{"formula": "Ta6Hf6CsGe3C6Cl6", "sg": "No. 189", "xc": "r2SCAN", "shear modulus G [GPa]": 27, "Young's modulus of elasticity [GPa]": 71}